| compound | case | functional | remark | result |
|---|---|---|---|---|
| AlF overlayer on Ru(0001) | 1.02 nm² cell | rev-vdW-DF2 | at best metastable in rev-vdW-DF2; lies above a mixture of thinner and denser layers in rev-vdW-DF2 | work function for an areal density of 12.8 adsorbates per nm² 5.21 eV |
| short-circuited Cu(111)/ZrO2(001)/Cu(111) capacitor with a polar Pca2_1 film | 8 cation planes thick, fcc Cu strained to fit the film, abrupt single-domain model, polarization counted from cubic fluorite | PBEsol with a finer k-mesh on r²SCAN+rVV10 geometries | the same calculation in r2SCAN+rVV10 missed its lab check; includes any change in the interface's bonding | electron barrier change ΔΦn upon polarization switching (away from the electrode minus toward it) -0.29 eV |
| B1 magnesium oxide | vacancy-mediated nickel diffusion on the magnesium sublattice, path: the lowest for long-range travel, charge -2 | PBEsol | a rival form or path lies close; the supercell may bias an open shell's anisotropy; not checked against measurements | dE_m/dε for in-plane biaxial strain, (001) plane (ε > 0 in tension, min. over orientations) -143 meV/%; maximum ∂Em/∂ε_biax over orientations, (001) plane, tensile strain positive -43 meV/%; lower limit over orientations of the slope of hopping barrier versus tensile strain, uniaxial loading along [110] -127 meV/%; maximum strain derivative of the migration barrier over orientations, uniaxial stress along [110] (tensile strain positive) -8 meV/% |
| interstitial H near the a-HfO2/a-InGa3Zn2O8 interface | 4.9 Å into the amorphous InGa3Zn2O8 from interface 1, bonded to 1 O at charge +1, bonded to 1 Ga + 1 Zn at charge -1 | HSE06 | one site in one model; shallow levels aren't counted; its depth differs with its charge | thermodynamically stable charge state for all Fermi levels in the gap of amorphous InGa3Zn2O8 1 e |